Calculated properties

rev-vdW-DF2 gives SiH2CH3 adsorbed on Ni/Si-terminated NiSi(111) precovered with 6.9 Cl per nm² (1.16 nm² cell) a net Bader charge on the adsorbate of 0.25 e, a work function change on adsorption of -0.37 eV and a highest harmonic wavenumber of the adsorbate of 3044 cm-1.